DFT results

| crystal | symmetry | theory | softest optical mode frequency at q = 0 (negative if unstable) [cm^-1] |
|---|---|---|---|
| NbPdSi | P63/mmc | GGA-PBEsol | -85.37 |